CuHgInTe3 [Cm]
functional: HSE06
computed band gap: 0.53 eV

Zn3HgSe2Te2 [Amm2]
functional: LDA
remark: doubtful: it includes the strain energy of another functional's geometry
formation energy from the elements: -0.40 eV per atom

Ti5C4O [Immm], (010) surface, 8.5 Å film
functional: LDA
remark: doubtful: it includes the strain energy of another functional's geometry
surface energy: 1.96 J/m^2

BaAgBiS3 [P21/m], (010) surface, 8.2 Å film
functional: optB88-vdW
EA: 3.36 eV

AgPb2ClBr4 [C2/m], (100) facet, 11.9-Å-thick slab
functional: MS1
EA: 4.17 eV

TaNbCN [P3m1], neutral V_{Nb} center (site 3 of 3), 48-atom cell, chemical potentials of the pure elements
functional: r2SCAN
E_form: 3.73 eV

CrCo2Ga [P4/mmm], neutral H_{i} center, 32-atom cell, chemical potentials of the pure elements
functional: BEEF-vdW
remark: doubtful: it includes the strain energy of another functional's geometry
E_form: 0.31 eV

TaTcIrAl [F-43m], (110) facet, 10.9-Å-thick slab
functional: r2SCAN+SOC
remark: doubtful: it includes the strain energy of another functional's geometry
surface energy: 2.90 J/m^2

Zr5CuSb3 [P63/mcm], neutral Sb_{Cu} center, 36-atom supercell
functional: HSE06
D(E) averaged from about 0.4 eV below to about 0.4 eV above E_F: 0.414 states/eV per atom

ordered Sc0.25In0.5Al0.25N [R-3m], neutral O_{i} center, 32-atom supercell
functional: vdW-DF
computed width of the largest electronic gap close to E_F: 1.453 eV
computed energy of the lowest unoccupied state relative to the highest occupied state: 1.453 eV

Mg5Ta3N8 [R-3m], neutral V_{Mg} center (site 1 of 3), 32-atom supercell
functional: HSE06
D(E) averaged from about 0.4 eV below to about 0.4 eV above E_F: 0.001 states/eV per atom

YScN2 [C2], neutral Y_{Sc} center (site 1 of 3), 36-atom supercell
functional: r2SCAN
mean outward relaxation of the nearest neighbours around the defect: 0.062 Å
max. displacement of host atoms: 0.068 Å

ordered CuIn0.5Ga0.5Se2 [I-4]
functional: LDA+U
ΔH_mix relative to CuInSe2 (I-42m) and CuGaSe2 (I-42m): -4.913 meV per atom

Ti2WNi [P4/mmm], (110) surface, 10.9 Å film
functional: TM
work function: 4.49 eV

ScRu4Sn6 [I-42m], (001) facet, 9.8-Å-thick slab
functional: HSE06
work function: 4.80 eV

TiS5 [Cmcm], free-standing 2D crystal, 3 monolayers
functional: r2SCAN
remark: doubtful
work function: 5.24 eV

Y3Sc4InN8 [P-4m2], neutral V_{Sc} center (site 1 of 3), 32-atom cell, chemical potentials of the pure elements
functional: vdW-DF-C09
remark: doubtful: it includes the strain energy of another functional's geometry
E_form: 9.53 eV

Ca2La2Pd2CuAg [Cm]
functional: HSE06
formation energy from the elements: -0.56 eV per atom

ordered CdS0.6Te0.4 [Cm], P_{S} center (site 2 of 3), sublattice concentration 1/9
functional: N12
remark: doubtful
total spin magnetic moment of the cell: 0.497 Bohr magnetons
max. atomic spin moment m_s: 0.061 Bohr magnetons

α-Zn3P2 [P42/nmc], Ir_{Zn} center (site 1 of 3), sublattice concentration 1/24
functional: vdW-DF-cx
remark: doubtful: it includes the strain energy of another functional's geometry
substitutional energy: 1.04 eV

LaScC [Pmmn], (010) surface, 18.3 Å film
functional: r2SCAN
D(E) averaged from about 0.2 eV below to about 0.2 eV above E_F: 0.786 states/eV per atom

UMoC2 [Pnma], (001) surface, 11.0 Å film
functional: SCAN+rVV10
D(E) averaged from about 0.2 eV below to about 0.2 eV above E_F: 1.106 states/eV per atom

Sc4C3 [I-43d]
functional: HSE06
mean atomic volume: 13.3 Å³/atom

BiSb3S3Te3 [Pm], free-standing 2D crystal, 1 monolayer
functional: HSE06+D3
remark: doubtful
EA: 4.22 eV

In2NP [Pmm2], neutral V_{In} center (next to 4 P), 24-atom supercell
functional: PBE0
remark: doubtful
computed energy of the lowest unoccupied state relative to the highest occupied state: 0.000 eV
total spin magnetic moment of the cell: 0.000 Bohr magnetons
max. atomic spin moment m_s: 0.000 Bohr magnetons

Pt7Ag4 [C2/m]
functional: LDA
D(E) averaged from about 0.4 eV below to about 0.4 eV above E_F: 0.783 states/eV per atom

Sn2PbP2Se6 [P-3]
functional: r2SCAN
hole conductivity effective mass (directional harmonic mean): 0.229 m_e
G_Hill: 11.15 GPa
Young's modulus (Voigt–Reuss–Hill average): 30.37 GPa
elastic constant C11: 52.41 GPa
elastic constant C12: 36.38 GPa
elastic constant C13: 24.23 GPa

Mn2Ge [P63/mmc]
functional: r2SCAN+rVV10
D(E) averaged from about 0.4 eV below to about 0.4 eV above E_F: 0.527 states/eV per atom
spin polarisation of the electronic states near the Fermi level: -15.28 %
max. atomic spin moment m_s: 3.408 Bohr magnetons

Mo3As2P [R32]
functional: r2SCAN
formation energy from the elements: -0.40 eV per atom

Ta2GaC MAX phase [P63/mmc], Cl_{C} center, sublattice concentration 1/8
functional: PBEsol
substitutional energy: 4.82 eV

Ti4NiAgAl6 [Imm2]
functional: LDA
D(E) averaged from about 0.4 eV below to about 0.4 eV above E_F: 0.703 states/eV per atom

Ru2RhCo4 [Cm]
functional: PBEsol+DMFT
max. long-lived d moment (PM state): 0.772 Bohr magnetons
largest instantaneous d-shell magnetic moment: 1.646 Bohr magnetons
quasi-particle mass in units of the bare band mass: 1.871